Ta(CH$_{3}$NCH$_{2}$)(N(CH$_{3}$)$_{2}$) on TaSi$_{2}$(10$\bar{1}$2), Si termination; rev-vdW-DF2; d_Ta–C of the adsorbed species 2.71 angstrom